DFT results

* entrance-channel complex of the gas-phase MoO(NH<sub>2</sub>)<sub>3</sub>Cl + NH<sub>3</sub> → MoO(NH<sub>2</sub>)<sub>4</sub> + HCl protolysis, spin singlet: ωB97X-D3(BJ) H-Cl internuclear distance for the bond formed in going from reactants to products 2.46 Å, H-Cl Mayer bond order (bond formed by the reaction) 0.06
* an intermediate of the gas-phase protolysis W(NH2)2Cl4 + NH3 → W(NH2)3Cl3 + HCl, singlet, whose only reacting bonds are the old H-N and the new W-N: ωB97X-D3(BJ) H-Cl internuclear distance for the bond formed in going from reactants to products 2.11 Å, H-Cl Mayer bond order (bond formed by the reaction) 0.23
* the reactant complex of the gas-phase protolysis In(CH3O)2Cl + CH3OH → In(CH3O)3 + HCl, singlet: ωB97X-D3(BJ) H-Cl internuclear distance for the bond formed in going from reactants to products 4.22 Å, H-Cl Mayer bond order (bond formed by the reaction) 0.00